Computed values

| crystal | symmetry | system | functional | volume [Å³/atom] |
|---|---|---|---|---|
| Fe4CoNiPd2Al8 | No. 123 | - | r2SCAN+rVV10 | 12.5 |
| Tm2Cr2O7 | P21 | - | r2SCAN+U | 12.7 |
| Zr2Re3Os | No. 194 | - | r²SCAN | 17.2 |
| Sb5B24O2N22Br6F | P1 | - | r2SCAN+rVV10 | 14.2 |
| (CH3Cl)2(Cl2) | No. 12 | - | rev-vdW-DF2 | 15.8 |
| VBi | No. 63 | - | r2SCAN+rVV10 | 22.8 |
| MgCuZn3 | P3m1 | - | r²SCAN | 14.6 |
| Ni3As2 | No. 44 | - | r2SCAN+rVV10 | 13.2 |
| ZnTi2GeS6 | No. 62 | - | r2SCAN+rVV10 | 19.8 |
| Cr5Ge | No. 129 | non-spin-polarized | r²SCAN | 11.7 |
| Ge2WO5 | No. 2 | - | r²SCAN | 11.7 |
| SrRu2Te5 | Cmcm | - | r²SCAN | 27.6 |